Simulation summary

When Sb on Ge's site next to a vacancy of Ge in rutile GeO2 (P42/mnm) (charge -3, atom: Sb with 6 O at 1.86 to 2.05 Å, part of the defect) is calculated with PBEsol ΔSCF on r2SCAN geometries (remark: such values missed their lab check, which had only other elements), the core-level Sb 3d binding-energy shift (relative to Sb on Ge's site at charge +1) is -1.75 eV.